Calculated properties

Task: estimate the r²SCAN result for Ba3Pd4Ge4 (Immm).
Answer: electrons per atom (filled shells, Ge 4p) 3.2 and band centre from the Fermi level (filled shells, Ge 4p) -2.53 eV

Task: estimate the r²SCAN result for Nb3Ni3Rh2 (Pmmm).
Answer: electrons per atom (filled shells, Nb 4d) 4.2, band centre from the Fermi level (filled shells, Nb 4d) -2.83 eV, electrons per atom (filled shells, Ni 3d) 8.8, band centre from the Fermi level (filled shells, Ni 3d) -2.17 eV, electrons per atom (filled shells, Rh 4d) 8.3 and band centre from the Fermi level (filled shells, Rh 4d) -3.33 eV

Q: What does r²SCAN give for FrRu2O8 (R-3m)?
A: The electrons per atom (filled shells, Ru 4d) is 5.1, the band centre from the Fermi level (filled shells, Ru 4d) is -7.41 eV, the electrons per atom (filled shells, O 2p) is 4.6 and the band centre from the Fermi level (filled shells, O 2p) is -4.41 eV.

Task: estimate the r²SCAN result for NbV4Ga (Cmmm).
Answer: electrons per atom (filled shells, Ga 4p) 2.7 and band centre from the Fermi level (filled shells, Ga 4p) -3.00 eV

Task: estimate the r²SCAN result for BaSrPuN3 (C2/c).
Answer: electrons per atom (filled shells, N 2p) 4.1 and band centre from the valence band top (filled shells, N 2p) -2.08 eV

Q: What does r²SCAN give for Ba4PtAg (P4/mmm)?
A: The electrons per atom (filled shells, Ba 5p) is 6.0, the band centre from the Fermi level (filled shells, Ba 5p) is -14.62 eV, the electrons per atom (filled shells, Pt 5d) is 9.5, the band centre from the Fermi level (filled shells, Pt 5d) is -3.00 eV, the electrons per atom (filled shells, Ag 4d) is 9.9 and the band centre from the Fermi level (filled shells, Ag 4d) is -5.23 eV.

Task: estimate the r²SCAN result for K3Sr(CO3)(PO4) (P21/m).
Answer: electrons per atom (filled shells, K 3p) 6.0, band centre from the valence band top (filled shells, K 3p) -11.76 eV, electrons per atom (filled shells, C 2p) 1.4, band centre from the valence band top (filled shells, C 2p) -5.50 eV, electrons per atom (filled shells, P 3p) 1.1 and band centre from the valence band top (filled shells, P 3p) -4.39 eV

Task: estimate the r2SCAN+U result for Ba2CuMnAl2F14 (C2/c).
Answer: electrons per atom (filled shells, Ba 5p) 5.9, band centre from the valence band top (filled shells, Ba 5p) -10.66 eV, electrons per atom (filled shells, Cu 3d) 9.1, band centre from the valence band top (filled shells, Cu 3d) -1.80 eV, electrons per atom (filled shells, Mn 3d) 5.1 and band centre from the valence band top (filled shells, Mn 3d) -1.76 eV